Calculated properties

wurtzite AlN (P63mc), Mg(Al)–Zr(Al) center, charge 0, atom: Mg with 4 N at 1.99 to 2.07 Å, part of the defect by HSE06 ΔSCF on r2SCAN geometries (remark: such values missed their lab check, which had only other elements; the frozen core may make Mg's shifts 10 to 20% too large) → Mg 2p core-level binding energy shift relative to substitutional Mg on the Al site in charge state -1 0.60 eV
tetragonal SrTiO3 (I4/mcm), Mg on Ti's site next to interstitial H, charge -1, atom: Mg with 6 O at 1.95 to 2.08 Å and 1 H at 1.98 Å, part of the defect by PBEsol ΔSCF on r2SCAN geometries (remark: such values missed their lab check, which had only other elements; the frozen core may make Mg's shifts 10 to 20% too large) → Mg 2p core-level binding energy shift relative to substitutional Mg on the Ti site in charge state -2 0.16 eV
4H-SiC (P63mc), Be on Si's site next to Mg on Si's site, 4H polytype, charge -2, on the Si site with 4 C at 1.88 to 1.89 Å, atom: Mg with 4 C at 2.07 to 2.18 Å, part of the defect by r2SCAN ΔSCF (remark: such values missed their lab check, which had only other elements; the ground state's spin is unsure; the frozen core may make Mg's shifts 10 to 20% too large; less sure, as charge may have moved towards the hole) → Mg 2p core-level binding energy shift relative to substitutional Mg on the Si site in charge state -2 0.62 eV, final-state relaxation contribution to the Mg 2p BE shift (reference: Mg on the Si sublattice at charge -2) -0.13 eV
β-Si3N4 (P63/m), Hf on Si's site next to Mg on Si's site, charge 0, atom: Mg with 4 N at 1.92 to 2.13 Å, part of the defect by PBEsol ΔSCF on r2SCAN geometries (remark: such values missed their lab check, which had only other elements; the frozen core may make Mg's shifts 10 to 20% too large) → Mg 2p core-level binding energy shift relative to substitutional Mg on the Si site in charge state -2 1.58 eV
cubic Sc2O3 (Ia-3), Mg(Sc)–Mg(Sc) center, charge 0, on the Sc site with 6 O at 2.08 to 2.16 Å and the Sc site with 6 O at 2.12 Å, atom: Mg with 6 O at 2.04 to 2.10 Å, part of the defect by PBEsol ΔSCF on r2SCAN geometries (remark: such values missed their lab check, which had only other elements; the frozen core may make Mg's shifts 10 to 20% too large) → Mg 2p core-level binding energy shift relative to substitutional Mg on the Sc site in charge state -1 0.18 eV
m-ZrO2, Hf(Zr)–Mg(Zr) center, charge 0, atom: Mg with 7 O at 2.03 to 2.35 Å, part of the defect by HSE06 ΔSCF on r2SCAN geometries (remark: such values missed their lab check, which had only other elements; the frozen core may make Mg's shifts 10 to 20% too large) → Mg 2p core-level binding energy shift relative to substitutional Mg on the Zr site in charge state -2 0.48 eV